Computed values

Crystal & Symmetry & Case & Method & Result \\
\hline
TiMo2VS8 & P3m1 & - & vdW-DF2 & density of states within about 0.4 eV of the Fermi level 0.286 states/eV per atom; spin polarisation near the Fermi level -18.44 %; largest spin moment on one atom 0.936 μB \\
titanium tin telluride (Ti4SnTe8) & No. 119 & point defect Ti_Te (q = 0) (3-fold site), 26-atom cell & DFT-PBEsol & density of states within about 0.4 eV of the Fermi level 0.669 states/eV per atom; spin polarisation near the Fermi level 7.92 % \\